Calculated properties

Calculations on the (101̄1) face of Zn₂Pt₃ (R3̄m) (4.8 Å thick layer) with DFT (r2SCAN) yield a surface energy per unit area of 1.76 J/m^2.

Calculations on a neutral Hf vacancy (site 4 of 4) in Hf4CN3 (C2/m) (48-atom cell) with WC yield a DOS within ~0.4 eV of E_F of 0.232 states/eV per atom.

With DFT (PBEsol), we obtain for the (101̄0) face of ZrNiAl-type AlPdGd (12.4 Å thick layer) a computed band-gap energy of 0.00 eV.

With DFT (r2SCAN), we obtain for Y₄N₂Br₃Cl₃ (Cm) a ρ_calc of 4.047 g cm⁻³, a mean nearest-neighbour (NN) spacing of 2.542 Å, a length of lattice vector a of 16.77 Å, a cell length b of 3.844 Å, a unit cell dimension c of 10.99 Å and a β (conventional cell) of 122.3 deg.

With DFT (r2SCAN), we obtain for H substituting for O (H(O)) in 2H-CuYO₂ (P6₃/mmc) (substituted fraction x = 1/16) a length of lattice vector a of 3.558 Å, a unit cell dimension c of 11.13 Å, an average distance from the dopant atom to the nearest neighboring atom of 1.519 Å and a relative variation of the volume per atom of -0.356 %.

Calculations on the (112̄0) face of CuNb₂CS₂ (P3m1) (5.0 Å thick layer) with DFT (PBEsol) yield a DOS within ~0.2 eV of E_F of 0.275 states/eV per atom.

Calculations on Sr substituting for Nb in 2H-NbS2 (P63/mmc) (1 in 8) with HSE06+D3(BJ) (remark: doubtful: the cells may differ in a second way, such as a distortion that only some of them made, so their differences needn't come from the stated change) yield a DOS within ~0.4 eV of E_F of 0.398 states/eV per atom.

With HISS, we obtain for the (101̄0) face of Ga₄Pt₂RhBa (R3̄m) (6.1 Å thick layer) an electron work function of 3.84 eV.

With HISS, we obtain for a neutral Ga-on-Zr antisite defect (Ga(Zr)) in GaNi₄Zr (F4̄3m) (24-atom simulation cell) a DOS within ~0.4 eV of E_F of 0.471 states/eV per atom.

With hybrid DFT (HSE06), we obtain for Rh substituting for Si (Rh(Si)) in A15 trimolybdenum silicide (substituted fraction x = 1/8) a DOS within ~0.4 eV of E_F of 0.411 states/eV per atom.

With HISS+SOC, we obtain for a (11-20) film of PtSrAs (~11 Å thick, indexed on the ordered crystal's axes, outermost Sr replaced by Ca) an electron work function of 4.31 eV.

With DFT (r2SCAN), we obtain for the (110) face of ZnRhRuTi (F4̄3m) (4.3 Å thick layer) an electron work function of 4.55 eV.

Calculations on a neutral vacancy on the Ca sublattice (V(Ca)) in Bi₂Ca₂RbCs (P4mm) (24-atom simulation cell) with DFT (r2SCAN) yield a cell spin magnetic moment of 2 μ_B and a largest single-site spin moment (m_max) of 0.285 μ_B.

With SevenNet-0 (machine-learned potential), we obtain for a neutral Al vacancy (next to 3 Ga, 2 Ge and 5 W) in W3GaAl3Ge2 (C2) (27-atom cell, from the pure elements) a formation energy of 1.52 eV.

Calculations on a (100) film of SrAg2GaSi (about 9 Å thick (on the ordered crystal's own axes), with Zn for the outermost Ag) with DFT (PBEsol) yield a mean nearest-neighbour (NN) spacing of 2.622 Å, a thickness t measured between outermost atomic centres of 6.807 Å and a d_NN between a substituted site and the rest of the film of 2.413 Å.

With PET-MAD-S 1.6 (machine-learned potential), we obtain for Pd5Ag3 (Cmmm) a bulk modulus B_0 of 140 GPa.